DFT results

With r2SCAN meta-GGA, we obtain for Cl at the asymmetric 52.2° grain boundary (3 -4 0)/(2 -11 10) (Σ75) in CsCl-type NiAl (lowest arrangement found, 3.25 solute atoms per nm²) (remark: not checked against measurements; the solute changed the boundary's structure; a lower structure may exist) a segregation energy from its most stable site in bulk NiAl (negative if bound) (mean per solute atom) of -5.86 eV.